cubic Y2O3, Si_Y-V_Y, charge -1, spin 1/2, on the Y site with 6 O at a mean 2.28 Å and the Y site with 6 O at a mean 2.28 Å, about C1 symmetry, nucleus: Y with 6 O at 2.19 to 2.53 Å, 2.19 Å from the atom with the most spin; hybrid DFT (HSE06) (remark: this charge is never the stable one; the isotropic part lacks core polarization); A_iso(⁸⁹Y) 9.17 MHz; Y-89 axial HFCC b (A∥ = a_iso + 2b) 0.03 MHz